Cs2NaCrCl6 in Fm-3m | hybrid DFT (HSE06) | calculated Eg^dir 3.88 eV | theoretical density 3.27 g cm⁻³ | ΔE vs. competing phases 1 meV/atom